Calculated properties

| Crystal | Space group | System | Theory | Remark | Result |
|---|---|---|---|---|---|
| gallium phosphide (GaP) | - | fluorine dopant on a phosphorus site | hybrid DFT (HSE06) | a further charge may be stable | most positive thermodynamically stable charge state 2 e; lowest stable charge state 0.00 e |
| cubic yttrium oxide | - | copper dopant on an yttrium site, most stable geometry for each charge state | DD-r²SCAN | not checked against measurements | (−1/−2) CTL above the VBM 4.57 eV; pressure coefficient of the energy separation from the VBM up to the (-1/-2) level 52 meV/GPa; pressure derivative of the (-1/-2) level depth below the conduction-band minimum -23 meV/GPa |
| elementary step Mo(NH3)(CO)3* → Mo(NH3)(CO)2* + CO* on the Mo/N termination of β-Mo2N(001) | - | - | harmonic transition-state theory on r²SCAN+rVV10//rev-vdW-DF2 | the same calculation in rev-vdW-DF2 missed its lab check on barriers; only an estimate, as no saddle converged | log10(kf/s⁻¹) at 200 °C 10.5; log10(kf/s⁻¹) at 300 °C 11.0; log10(kf/s⁻¹) at 400 °C 11.3 |
| glassy HfO2 | - | reaction Hf-O + NH3 → Hf-NH2 + H-O of one molecule with one Hf-O bond, for one 3.55 Å bond chosen for a low-energy transition state, attacked Hf bonded to 6 O, leaving O bonded to 3 Hf at 85°, 95° and 126° to that bond | PBE0-D3(BJ) on r²SCAN+rVV10 geometries | not checked against measurements; a learned potential made the glass; other bonds change too; the search is unsure in glasses with a metal; counted from a lower form of the glass | E(pre-reaction complex) − E(empty glass) − E(free molecule) 0.27 eV |
| SiH4 adsorbed on the clean Mo(110) surface | - | coverage 0.89 per nm², reacted: split into SiH (on Mo) and 3 × H (on Mo), 3 Si-H bonds opened | rev-vdW-DF2 | the same calculation in r2SCAN+rVV10 missed its lab check; other products may be lower | reactive chemisorption energy, gas-phase reference (negative = exothermic) -2.83 eV |
| one-OH-one-H-per-dimer Si(100)-(2×1) with all OH on the same side of the row, after 2.5 nm⁻² of the OH is displaced by Cl | - | 1.18 nm^2 surface supercell | rev-vdW-DF2//r²SCAN+rVV10 | r2SCAN+rVV10 missed its lab check on level shifts | shift of the vacuum level from the unmodified surface, relative to the potential deep in the slab 0.73 eV |
| amorphous In-Ga-Zn oxide (In:Ga:Zn = 3:1:1) | - | O atom (bonded to 2 In and 2 Zn; 3.10 Å from the defect) at an O vacancy (charge 0; the missing O was bonded to 3 In; nearest metals In at 1.7 Å, In at 1.8 Å, In at 2.2 Å, In at 3.2 Å and Ga at 3.6 Å) | HSE06 on r²SCAN geometries | such values missed their lab check; a learned potential made the glass; the sign means little, as η is near 1 | ¹⁷O C_Q -3.27 MHz |
| amorphous HfO2 layer between (001)-oriented Ti3AlC electrodes | - | Al atom (bonded to 8 Ti at 2.85 to 3.13 Å and 1 Hf at 3.30 Å; 1.7 Å from the defect's centre; in the electrode's outer plane) at an O vacancy (1.8 Å into the amorphous HfO2 from the electrode's outer plane) in a stack | DFT (r2SCAN) | one small model of the interface; the stack's own moments are left out | Al Bader charge (ground state) -1.24 e |
| pseudomorphic Pd on Os(0001) | - | - | rev-vdW-DF2 | the same calculation in r2SCAN+rVV10 missed its lab check on wetting | differential formation energy per atom of monolayer 1, unstrained bulk metal reference (wetting if negative) -0.58 eV; ΔEf (ML 2) per atom vs. unstrained bulk metal -0.05 eV; ΔEf (ML 3) per atom vs. unstrained bulk metal 0.05 eV; formation energy of the first monolayer per unit area, from the bulk metal and the bare substrate -1.42 J m⁻²; binding energy per atom of the first monolayer relative to free atoms (positive = bound) 4.60 eV; burial energy per atom of the first monolayer, below the substrate's top layer 1.20 eV |
| extra Ti atom on the Se side of free-standing Janus monolayer MoSSe in the 2H phase | - | - | r²SCAN+rVV10 | such values missed their lab check | (+2/+1) CTL above the VBM -0.11 eV; (+2/+1) CTL below the CBM 1.78 eV; absolute (+2/+1) transition level (vacuum level = 0) -5.99 eV |
| aqueous conversion of [Co(C6H5O)(H2O)5]⁺ (octahedral, quartet, ligand bound by 1 phenolic O) to [Co(C6H5O)(H2O)4]⁺ (trigonal bipyramidal, quartet, ligand bound by 1 phenolic O) | - | balanced by liquid water; ligand, in any protonation state: phenolate | LC-ωPBE-D3(BJ)/SMD//B3LYP-D4 with no outer waters | not checked against measurements | ΔG° at 25 °C 5.8 kJ mol⁻¹ |
| w-AlN:(Ca,O) with Ca substituting 8.33% of cations and O substituting 8.33% of anions | - | 0 GPa, Al44Ca4N44O4 quasirandom supercell, single configuration, one polar domain | r²SCAN+rVV10 | not checked against measurements | stiffness coefficient C11 356 GPa; stiffness coefficient C12 142 GPa; stiffness coefficient C13 110 GPa; stiffness coefficient C33 319 GPa; stiffness coefficient C44 107 GPa |
| near-interfacial H_i defect in an a-HfO2/a-InGaZn4O7 stack | - | z = 3.4 Å into a-InGaZn4O7 (z = 0 at interface 1), nearest bonded atoms 1 O at q = +1 and 2 Zn at q = -1 | hybrid DFT (HSE06) | one site in one model; a charge may be bound only by the small cell; this method missed its lab check | 1H isotropic hyperfine interaction at the main spin-bearing atom, charge state 0 1074.9 MHz |
| [CrO2Cl2(H2O)2] in water | - | distorted octahedral, S = 0 | B3LYP-D4/C-PCM with no outer waters | - | highest ν_harm 3813 cm^-1 |
| reaction (Cp)* → cyclo[CCHCHCHCH]* + H* on Ni/Si-terminated NiSi(010) (axes b < a < c) | - | - | harmonic transition-state theory on RPBE//rev-vdW-DF2 | a much lower path may exist | log10(kf/s⁻¹) at 200 °C 0.9; log10(kf/s⁻¹) at 300 °C 3.3; log10(kf/s⁻¹) at 400 °C 5.0; lg(k_rev/s⁻¹) at 300 °C, site-normalised, unit coverages 4.0 |
| Si dangling bond backed by two Si and one O near the SiO2/Si0.75Ge0.25(001) interface, with the Si0.75Ge0.25 strained to Si | - | 0.7 Å into the Si0.75Ge0.25 from interface 2, total charge 0, reaction: Si-H + HF → Si-F + H2 | hybrid DFT (HSE06) | one path at one site in one model; an end point may not be fully relaxed; the products have a lower arrangement; not checked against measurements | reverse activation energy 1.50 eV; ΔE = E_final − E_initial -0.16 eV |
| an isolated pair of neutral Fe and Co atoms | - | lowest electronic state found | scalar-relativistic r²SCAN | - | highest occupied orbital eigenvalue εH at 1.2 Å -3.82 eV; highest occupied orbital eigenvalue εH at 1.3 Å -3.08 eV; highest occupied orbital eigenvalue εH at 1.4 Å -3.85 eV; highest occupied orbital eigenvalue εH at 1.5 Å -3.81 eV; highest occupied orbital eigenvalue εH at 1.6 Å -3.91 eV; highest occupied orbital eigenvalue εH at 1.8 Å -3.25 eV |
| corundum (alumina) | - | pair made of hydrogen at an interstitial site and a silicon dopant on an aluminum site, charge -1, spin 1/2, about C3 symmetry, nucleus: O with 3 Al at 1.78 to 1.88 Å, 2.6 Å from the atom with the most spin, mean of 3 alike | hybrid DFT (HSE06) | - | smallest-magnitude principal value of the ¹⁷O hyperfine tensor -42.8 MHz; intermediate-magnitude principal value of the ¹⁷O hyperfine tensor -42.8 MHz; ¹⁷O HFC principal value Aii (greatest in magnitude) -64.4 MHz; core contribution to the ¹⁷O Fermi contact term 4.92 MHz |
| adsorbate-free Rh(111) | - | Ta atom (in C8H24N4Ta; bonded to 4 N, and to Rh of the surface) of reacted Ta(NMe2)5 (split into C8H24N4Ta (on Rh) and C2H6N (on Rh)), 1.01 nm⁻² coverage | PBEsol ΔSCF on r²SCAN+rVV10 geometries | not checked against measurements; other products may be lower; less sure for a transition metal in a compound | core-level Ta 4f7/2 binding-energy shift (relative to Ta bonded to 5 N in gaseous Ta(NMe2)5, after adding the adsorbate-free surface's work function) 0.14 eV |
| amorphous phase of In-Ga-Zn-O with 1:3:2 cation stoichiometry | - | H atom (of a hydroxyl; nearest O at 0.985 and 2.14 Å; its O has Ga at 2.01 Å (which has 5 O), Zn at 2.14 Å (4 O), In at 2.33 Å (6 O)) at interstitial H (charge +1; as a hydroxyl; nearest metals Ga at 2.5 Å, Zn at 2.7 Å, In at 2.8 Å, Ga at 3.4 Å and Ga at 3.4 Å) | LAK on r²SCAN geometries | such values missed their lab check, which had only other elements; a learned potential made the glass | ²H QCC (C_Q) 0.242 MHz; quadrupolar asymmetry parameter ηQ 0.03 |
| rock-salt TiN | Fm-3m | Ir on Ti's site | DFT (r2SCAN) | not checked against measurements | one third of the trace of the isotropic elastic dipole tensor, Tr(P)/3 (positive if the defect expands the lattice) 3.9 eV |
| F2 on O-precovered Ir(111) (quarter monolayer, fcc hollows, 2×2 periodicity) | - | coverage 0.98 per nm², reacted: split into 2 × F (on Ir), 1 F-F bond opened | rev-vdW-DF2 | not checked against measurements | reactive chemisorption energy, gas-phase reference (negative = exothermic) -5.13 eV |
| amorphous In-Zn-O with In:Zn = 1:2 | - | O atom (bonded to 2 In and 3 Zn at 2.11 to 2.25 Å), melt-quench model no. 1, without defects | r²SCAN with semicore states | such values missed their lab check; a learned potential made the glass | ¹⁷O C_Q 2.46 MHz |
| amorphous Ga-Zn-O with Ga:Zn = 1:1 | - | O atom (neighbours Ga at 1.88 Å (which has 4 O), Ga at 1.91 Å (4 O), Zn at 2.13 Å (4 O), Zn at 2.28 Å (4 O); 2.75 Å from the defect) at interstitial H (charge -1; as H on metal; nearest metals Zn at 1.6 Å, Ga at 2.6 Å, Zn at 2.6 Å, Zn at 3.0 Å and Ga at 3.1 Å) | LAK on r²SCAN geometries | such values missed their lab check; a learned potential made the glass; usually not the lowest form at this charge; the sign means little, as η is near 1 | ¹⁷O C_Q -3.34 MHz; quadrupolar asymmetry parameter ηQ 0.94 |
| amorphous In-Zn-O with In:Zn = 5:1 | - | O atom (bonded to 3 In and 1 Zn; 3.86 Å from the defect) at an O vacancy holding one H (charge +1; as H on metal; the missing O was bonded to 4 In and 1 Zn; nearest metals Zn at 1.9 Å, In at 2.4 Å, In at 2.6 Å, In at 2.8 Å and In at 2.8 Å) | DFT (r2SCAN) | not checked against measurements; a learned potential made the glass; without the cell's charged background, about 0.2 eV higher per unit of positive charge; with the core hole its sign may differ | initial-state contribution to the O 1s binding energy shift from the average over O atoms in the defect-free film 0.48 eV; O 1s binding energy shift in the initial-state approximation, relative to the same atom without the defect 0.15 eV |
| Si-Si bond cleavage by aqueous HF in the SiH2(OH)-Si(SiH3)2GeH3 cluster model of SiGe | - | 3 added explicit waters, c(etchant) = 1 mol/L, along the associative path | ωB97M-V/C-PCM//B3LYP-D4 | this method missed its lab check | overall free-energy barrier ΔG‡ (25 °C, largest climb from the reactants or any earlier minimum) 66.1 kJ mol⁻¹; log10(k_Eyring/s⁻¹) per bond at 25 °C with 1 mol/L etchant 1.2 |
| hydroxylated (101) surface of α-cristobalite SiO2 with 4.9 single silanol groups nm⁻² | - | etch step (*O)3Si(OH) + HF(g) → (*O)2SiF(OH) + *OH (HF breaking the Si-O back bond), 1.63 nm^2 surface supercell | RPBE//r²SCAN+rVV10 | not checked against measurements | reactant adsorption energy before reaction (negative means binding) -0.40 eV; energy of reaction, separated reactants to product 0.70 eV; E_rxn at the lowest-energy site found, separated reactants → product -0.09 eV |
| gaseous NbEtF4 | - | name: ethyltetrafluoroniobium | ωB97X-D3(BJ) | - | distance from central Nb to ligand C 2.118 angstrom; shortest distance from the central niobium atom to a ligand fluorine atom 1.846 angstrom; largest Nb–F separation between centre and ligand 1.877 angstrom; smallest C–Nb–F valence angle 85 degrees; largest carbon–niobium–fluorine bond angle 117 degrees; min ∠F-Nb-F 91 degrees |
| clean (111) surface of platinum | - | one impact of a neutral 6.8 eV Xe atom, target at 0 K, bombarded at 45° to the normal, line of incidence 1.34 and 1.03 Å from two Pt atoms in the top surface plane, when the incident particle experiences the largest force | RPBE on r²SCAN geometries | not checked against measurements; one trajectory, not a mean | PE vs. resting slab + distant projectile 3.81 eV |
| solution-phase reaction HF + GeF2(GeH3)2 → GeF3(GeH3) + GeH4 (solvent: water) | - | undissociated species, c = 1 mol/L, pure H2O as implicit solvent only | ωB97M-V/C-PCM//B3LYP-D4 | checked against only a few measurements | reaction free energy at 25 °C -40.9 kJ mol⁻¹ |
| PtAl | P213 | free-standing 1.69 nm thick (111) film, 24 atomic layers, unlike faces with the top one Pt-terminated and cut 0.87 Å above the next Al layer | DFT (r2SCAN) | - | relaxed d_1,2 (top layer = 1) 0.609 angstrom; relaxed d_2,3 (top layer = 1) 0.817 angstrom; relaxed d_3,4 (top layer = 1) 0.956 angstrom |
| wurtzite GaN co-doped with Ca (25% of cation sites) and Zr (25% of cation sites) | - | zero external stress, random alloy modelled by one Ga24Ca12Zr12N48 SQS | hybrid DFT (HSE06) | not checked against measurements | a-axis lattice parameter 3.467 angstrom; c 5.304 angstrom |